DFT (PBEsol) predicts that NaSrAlH₆ in #216 has an electron band mass of 0.49 mₑ.
DFT (r2SCAN) predicts that CuNbAl₂ in #123 has a ρ_0λ within the basal plane of 17.91 10⁻¹⁶ Ω m² and a ρ × λ parallel to the c axis of 15.74 10⁻¹⁶ Ω m².